Computed values

According to PBEsol, the Co impurity on the (111) surface of copper [Fm-3m] (unreconstructed, with the A step (close-packed, with a square microfacet), on the vicinal (557) surface with terraces 12.4 Å wide, one Co per 7.6 Å of step, with Co attached to the step as an adatom) has a height h above the ideal (unrelaxed) step edge of -0.21 Å, an in-plane offset Δx from the unrelaxed step edge in the step-down direction of 2.01 Å and a minimum Co-Cu distance of 2.34 Å.